Formula & Space group & Functional & Result \\
\hline
GaBi (gallium bismide) & Cmcm, no. 63 & r²SCAN+rVV10 & bulk resistivity times mean free path along the axis where the product is largest 9.47 ×10⁻¹⁶ Ω m² \\
In2Zn9La & R-3m, no. 166 & r2SCAN meta-GGA & bulk resistivity times mean free path along the axis where the product is largest 24.6 ×10⁻¹⁶ Ω m² \\
RhRuCr2 & Cm, no. 8 & r2SCAN meta-GGA & bulk resistivity times mean free path along the axis where the product is largest 20.8 ×10⁻¹⁶ Ω m²; spin polarisation of the current 4 % \\
AgMg5Ca3 & P-62m, no. 189 & r2SCAN meta-GGA & bulk resistivity times mean free path along the axis where the product is largest 13.5 ×10⁻¹⁶ Ω m² \\
AuZr3P & Cmcm, no. 63 & r2SCAN meta-GGA & bulk resistivity times mean free path along the axis where the product is largest 25.5 ×10⁻¹⁶ Ω m² \\
Zn8Si & I4/mmm, no. 139 & r2SCAN meta-GGA & bulk resistivity times mean free path along the axis where the product is largest 7.71 ×10⁻¹⁶ Ω m² \\
Hf6CO & C2/m, no. 12 & r2SCAN meta-GGA & bulk resistivity times mean free path along the axis where the product is largest 32.1 ×10⁻¹⁶ Ω m² \\
Ti2Sc4Si3N3 & C2/c, no. 15 & r2SCAN meta-GGA & bulk resistivity times mean free path along the axis where the product is largest 46.8 ×10⁻¹⁶ Ω m² \\